DFT results

orthorhombic IrCuIn₂ (Pmmm) / PET-MAD-S 1.6 (machine-learned potential) (remark: without LO-TO splitting) / highest zone-center phonon 210 cm⁻¹
C54 TiGe₂, -1.5% uniaxial strain along [001] / HSE06 (remark: without LO-TO splitting) / highest zone-center phonon 339 cm⁻¹